Co incorporated on the Pt sublattice (CoPt) in Al2 Pt1 [Fm$\bar{3}$m, no. 225] was studied in PBEsol on r²SCAN geometries (remark: not checked against measurements), where its defect formation energy of dissolved Co, chemical potentials fixed by bulk Co and bulk Pt equals 1.85 eV.